DFT results

DFT-r2SCAN predicts that TlTaSe2 (P-6m2) has a formation energy of -0.76 eV per atom.

DFT-r2SCAN gives LiCaMgSiN3 (C2/m, #12) a formation energy of -1.20 eV per atom.

r²SCAN+rVV10 gives Sc2SnC (P63/mmc) a formation energy of -0.82 eV per atom.

DFT-r2SCAN predicts that Li2Cd3 (P4/mbm) has a formation energy of -0.17 eV per atom.